## triclinic K4Na2LiAl3Ge2O12 (#1)
r2SCAN results
net moment: 0.0 μB/atom